Electrons in HgCd3Te4 (P-4m2) was studied in r²SCAN with spin–orbit coupling (remark: The undoped crystal's own electrons and holes change the coefficient by 10 μV/K or more up to 10¹⁸ per cm³ at 900 K, and the second set's often at heavier doping and lower temperature too. Those values hang on the gap, and on giving electrons and holes the same relaxation time. r2SCAN usually makes a gap too narrow. HSE06 gives these bands a gap of 0.84 eV), where its 300 K Seebeck coefficient when doped to 1e+18 carriers per cubic centimeter equals -149 μV/K and its 300 K Seebeck coefficient when doped to 1e+19 carriers per cubic centimeter equals -49 μV/K. Holes in dicopper tin trisulfide (Cu₂SnS₃) (No. 36) was studied in r²SCAN with spin–orbit coupling (remark: The undoped crystal's own electrons and holes change the coefficient by 10 μV/K or more up to 10¹⁹ per cm³ at 300 K, up to 10²⁰ at 600 K and up to 10²⁰ at 900 K, and the second set's often at heavier doping and lower temperature too. Those values, of which some even have their sign reversed, hang on the gap, and on giving electrons and holes the same relaxation time. r2SCAN usually makes a gap too narrow. HSE06 gives these bands a gap of 0.70 eV), where its 300 K Seebeck coefficient when doped to 1e+18 carriers per cubic centimeter equals -70 μV/K, its 300 K Seebeck coefficient when doped to 1e+19 carriers per cubic centimeter equals 138 μV/K, its 300 K Seebeck coefficient when doped to 1e+20 carriers per cubic centimeter equals 190 μV/K and its 300 K Seebeck coefficient when doped to 1e+21 carriers per cubic centimeter equals 83 μV/K. Within HSE06 with spin–orbit coupling, electrons in CuPtAsS₂ (No. 36) is found to have a 300 K Seebeck coefficient when doped to 1e+18 carriers per cubic centimeter of -424 μV/K, a 300 K Seebeck coefficient when doped to 1e+19 carriers per cubic centimeter of -236 μV/K, a 300 K Seebeck coefficient when doped to 1e+20 carriers per cubic centimeter of -104 μV/K and a 300 K Seebeck coefficient when doped to 1e+21 carriers per cubic centimeter of -62 μV/K. Electrons in Ba₂InAsS₅ (No. 36) was studied in HSE06 with spin–orbit coupling, where its 300 K Seebeck coefficient when doped to 1e+18 carriers per cubic centimeter equals -567 μV/K, its 300 K Seebeck coefficient when doped to 1e+19 carriers per cubic centimeter equals -369 μV/K, its 300 K Seebeck coefficient when doped to 1e+20 carriers per cubic centimeter equals -181 μV/K and its 300 K Seebeck coefficient when doped to 1e+21 carriers per cubic centimeter equals -31 μV/K.